r²SCAN+rVV10 with HSE06 band edges run on cubic SrTe(100) grown on cubic PbTe(100), coincidence cell 2 finished: valence-band offset (film minus the substrate) = -0.156 eV, conduction-band offset (film minus the substrate) = 1.66 eV
r²SCAN+rVV10 with HSE06 band edges run on cubic BaSe(100) grown on tetragonal Sr₄As₂O(001) finished: valence-band offset (film minus the substrate) = -1.07 eV, conduction-band offset (film minus the substrate) = -0.150 eV
r²SCAN+rVV10 with HSE06 band edges run on InSe(0001) [P6₃/mmc] grown on cubic HfO₂(111) finished: valence-band offset (film minus the substrate) = 2.06 eV, conduction-band offset (film minus the substrate) = -2.25 eV
r²SCAN+rVV10 run on Fm-3m SrCl2(111) on P63/mmc BaNiO3(10-10) finished: ideal work of separation = 0.216 J/m^2, shortest interfacial contact distance = 3.29 Å, interfacial dipole = 0.00884 eV
r²SCAN+rVV10 run on Fm-3m NaF(100) on Fm-3m BaO(100) finished: ideal work of separation = 0.341 J/m^2, shortest interfacial contact distance = 2.41 Å, interfacial dipole = -0.0832 eV
r²SCAN+rVV10 run on Pm-3m NiAl(110) on Pnma SrHfO3(010), fit 3 (remark: this method failed a lab check: work of separation) finished: ideal work of separation = 1.47 J/m^2
r²SCAN+rVV10 with HSE06 band edges run on hexagonal Co(0001)/cubic AlSb(111)A, coincidence cell 3 (remark: this method failed a lab check: a barrier's change between two metals on one substrate) finished: electron barrier height = 0.793 eV, hole barrier height = 0.761 eV
DFT (r2SCAN) run on Ca₂Sm₂MgMn₄As₄O₄ in I4/mmm finished: calculated density = 5.66 g cm⁻³, ΔE vs. competing phases = 26 meV atom⁻¹